Computed values

| Formula | Space group | Method | Energy of formation [eV per atom] |
|---|---|---|---|
| BiP | P6_3mc | r²SCAN | 0.25 |
| ZnGePAs | I2_12_12_1 | PBE | -0.19 |